Simulation summary

r2SCAN+rVV10 run on a single Pt adatom on Pt(111) with a quarter monolayer of N (remark: the program warned about an electronic state; the added element's arrangement is assumed) finished: distance to the closest N atom at the transition state for the easiest surface hop = 1.85 Å, vertical distance above the clean surface's outermost atom at the saddle of the minimum-barrier hop = 1.44 Å, q_Bader at the saddle point of the easiest hop = 0.26 e, absolute Hirshfeld spin moment of the adatom at the saddle point of the easiest hop = 0.00 Bohr magnetons